First-principles data

Task: estimate the DFT-r2SCAN result for Hf3Fe2Si3 (Cmcm).
Answer: partial DOS of Hf 5d states at E_F per eV and Hf atom 0.48, partial DOS of Fe 3d states at E_F per eV and Fe atom 0.72 and partial DOS of Si 3p states at E_F per eV and Si atom 0.085

Task: estimate the DFT-r2SCAN result for tetragonal La2Ni4GaAs3 (P-4m2).
Answer: partial DOS of As 4p states at E_F per eV and As atom 0.29

Q: What does DFT-r2SCAN give for Sr2Pd3PtIn4 (P-4m2)?
A: The partial DOS of Sr 4d states at E_F per eV and Sr atom is 0.44, the partial DOS of Pd 4d states at E_F per eV and Pd atom is 0.20, the partial DOS of Pt 5d states at E_F per eV and Pt atom is 0.32, the partial DOS of In 5s states at E_F per eV and In atom is 0.076 and the partial DOS of In 5p states at E_F per eV and In atom is 0.55.

Task: estimate the DFT-r2SCAN result for monoclinic Sr2Ni5Sn4 (C2/m).
Answer: partial DOS of Sr 4d states at E_F per eV and Sr atom 0.32, partial DOS of Ni 3d states at E_F per eV and Ni atom 0.52, partial DOS of Sn 5s states at E_F per eV and Sn atom 0.039 and partial DOS of Sn 5p states at E_F per eV and Sn atom 0.34

Task: estimate the DFT-r2SCAN result for MnAu8 (I4/mmm).
Answer: partial DOS of Mn 3d states at E_F per eV and Mn atom 0.29 and partial DOS of Au 5d states at E_F per eV and Au atom 0.099

Q: What does DFT-r2SCAN give for tetragonal SrGa2Al6 (P4/mmm)?
A: The partial DOS of Sr 4d states at E_F per eV and Sr atom is 0.39, the partial DOS of Ga 4s states at E_F per eV and Ga atom is 0.041, the partial DOS of Ga 4p states at E_F per eV and Ga atom is 0.32 and the partial DOS of Al 3p states at E_F per eV and Al atom is 0.23.

Task: estimate the DFT-r2SCAN result for monoclinic Rh4Ge3Sb (Pm).
Answer: partial DOS of Rh 4d states at E_F per eV and Rh atom 0.33, partial DOS of Ge 4s states at E_F per eV and Ge atom 0.032, partial DOS of Ge 4p states at E_F per eV and Ge atom 0.22, partial DOS of Sb 5s states at E_F per eV and Sb atom 0.027 and partial DOS of Sb 5p states at E_F per eV and Sb atom 0.23

Q: What does DFT-r2SCAN give for TiNiAs (P-62m)?
A: The partial DOS of Ti 3d states at E_F per eV and Ti atom is 0.36, the partial DOS of Ni 3d states at E_F per eV and Ni atom is 0.10, the partial DOS of As 4s states at E_F per eV and As atom is 0.003 and the partial DOS of As 4p states at E_F per eV and As atom is 0.017.

Q: What does DFT-r2SCAN give for tetragonal Y2PdCu3Al4 (P-4m2)?
A: The partial DOS of Y 4d states at E_F per eV and Y atom is 0.88, the partial DOS of Pd 4d states at E_F per eV and Pd atom is 0.24, the partial DOS of Cu 3d states at E_F per eV and Cu atom is 0.10 and the partial DOS of Al 3p states at E_F per eV and Al atom is 0.46.

Q: What does DFT-r2SCAN give for tetragonal Ti5Fe4Co (P4/mmm)?
A: The partial DOS of Ti 3d states at E_F per eV and Ti atom is 0.32, the partial DOS of Fe 3d states at E_F per eV and Fe atom is 0.36 and the partial DOS of Co 3d states at E_F per eV and Co atom is 0.28.

Task: estimate the DFT-r2SCAN result for orthorhombic Mn2CoGa (Imm2).
Answer: partial DOS of Mn 3d states at E_F per eV and Mn atom 0.28, partial DOS of Co 3d states at E_F per eV and Co atom 0.26, partial DOS of Ga 4s states at E_F per eV and Ga atom 0.018 and partial DOS of Ga 4p states at E_F per eV and Ga atom 0.16

Q: What does DFT-r2SCAN give for monoclinic La2Fe (C2/m)?
A: The partial DOS of La 5d states at E_F per eV and La atom is 0.94, the partial DOS of La 4f states at E_F per eV and La atom is 0.088 and the partial DOS of Fe 3d states at E_F per eV and Fe atom is 0.39.